LDA gives the (100) surface of ScZr3Si4 (Imm2) (7.6 Å film) an average DOS within approximately ±0.2 eV of the Fermi level of 0.686 states/eV per atom.